Q: What does HSE06//r²SCAN+rVV10 give for initially clean Si(111)-(2×2) adatom–rest-atom surface after adsorption of 2.6 H atoms per nm² (1.53 nm² cell) (remark: a rebuilt layer, which a real surface needn't reach; r2SCAN+rVV10 missed its lab check on level shifts)?
A: The valence band edge of the slab, referenced to the vacuum level is -4.73 eV and the lowest empty electronic level of the slab, measured from vacuum is -3.82 eV.